interstitial O near the interface of amorphous ZrO2 on amorphous Al2O3 (5.3 Å into the amorphous ZrO2 from interface 1, bonded to 3 Zr at charge +2, bonded to 3 Zr at charge -2) was studied in HISS (remark: one site in one model; shallow levels aren't counted; the defect moves or rebonds away from this site; its depth differs with its charge), where its stable charge state at the a-ZrO2 VBM equals 2 e and its stable charge state at the CBM of amorphous ZrO2 equals -2 e.